Q: What does GGA-PBEsol give for a neutral zirconium vacancy (site 3 of 3) in C1 N4 Zr5 (Immm) (30-atom supercell)?
A: The density of states within about 0.4 eV of the Fermi level is 0.262 states/eV per atom.

Q: What does WC give for Cd1 Cs1 F6 Li1 Rb1 (F-43m)?
A: The density of states within about 0.4 eV of the Fermi level is 0.806 states/eV per atom.